Computed values

According to BEEF-vdW on rev-vdW-DF2 geometries, an ordered monolayer of the amine C10H6F17N (R-NH2 → RNH2*, R = 1H,1H,2H,2H-perfluorodecyl) on bare Cu(111) surface (3.04 molecules per nm², 1 per cell) (remark: this kind of calculation missed its lab check; such changes were mostly too negative) has a work function change upon coating of -1.12 eV.